DFT results

Crystal  System  Theory  Remark  Binding energy offset of the hafnium 4f7/2 photoemission peak from the substrate's own peak [eV]  Initial-state term of ΔEB(Hf 4f7/2) relative to the substrate line [eV]  Hf 4f7/2 final-state shift vs. the substrate line [eV]
OH-terminated amorphous HfO2 (6.7 OH nm⁻²)  Hf atom (bonded to 4 Br, and to 2 O of the surface) of intact adsorbed HfBr4, surface concentration Γ = 0.84 nm⁻²  r2SCAN ΔSCF on r2SCAN+rVV10 geometries  its lab check passed, but had no case like this; one small patch, and a learned potential made the glass; less sure for a transition metal in a compound  1.09  1.15  -0.06